{"formula": "Sc5AsSe4", "sg": "Immm", "case": "(100) surface, 7.6 Å film", "xc": "HSE06", "density of states within about 0.2 eV of the Fermi energy [states/eV per atom]": 0.455}
{"formula": "Ag2CuSbTe4", "sg": "#121", "case": "magnesium dopant on a copper site (Mg_Cu), 1 in 5", "xc": "PBEsol", "density of states within about 0.4 eV of the Fermi energy [states/eV per atom]": 0.444}
{"formula": "Ba2In3Bi2", "case": "(100) film, about 12 Å thick (on the ordered crystal's own axes), with Pb for the outermost Bi", "xc": "PBEsol", "E_vac − EF [eV]": 2.98}
{"formula": "B1 MgSe", "case": "platinum dopant on a magnesium site (Pt_Mg), 1 in 16", "experimental value": "undoped MgSe (zinc blende, F-43m): band gap = 4.05 eV (300 K)", "xc": "SOGGA", "remark": "doubtful", "calculated largest spacing between adjacent energy levels near the Fermi level [eV]": 0.688}